{"formula": "pristine (100) face of TiN", "case": "ordered monolayer of the sulfonic acid C8H18O3S (R-SO3H → RSO3* + ½ H2, R = octyl), Γ = 3.74 molecules nm⁻², 1/cell", "xc": "optB88-vdW on rev-vdW-DF2 geometries", "remark": "not checked against measurements; noisy by about 0.05 eV", "work function of the uncoated surface [eV]": 3.20}
{"formula": "Ru(C2H4)F4* → RuF4* + C2H4* on Al/Ru-terminated RuAl(110)", "xc": "r2SCAN+rVV10//rev-vdW-DF2", "remark": "this method puts whole depositions too far uphill; the energy of spin polarization is rev-vdW-DF2's; the slab's lower magnetic state isn't used", "reaction energy (each species adsorbed separately) [eV]": -0.53}
{"formula": "single W adatom on Al(111) with Sn in a quarter of its top layer", "xc": "GGA-PBEsol", "remark": "the same calculation in r2SCAN+rVV10 missed its lab check on metal adatoms; the adatom is metastable, as it's lower once it enters or rearranges the surface; the adatom is partly embedded, or the surface buckles under it; the added element's arrangement is assumed", "adsorption energy from the free atom (negative if bound) [eV]": -6.441}
{"formula": "C substituting for Si at the coincidence interface of Si-terminated CoSi2(111) with two sheets of graphene", "case": "substituting on the most open Si site, one solute atom per 1.10 nm², matched at 3:7 surface cells, rotated by 10.9°, graphene strained by 0.1% and 0.1%", "xc": "r2SCAN+rVV10", "remark": "not checked against measurements; an idealized interface, with no sites tried inside the graphene", "segregation energy from a substitutional site in bulk CoSi2 (negative if bound) [eV]": -0.72}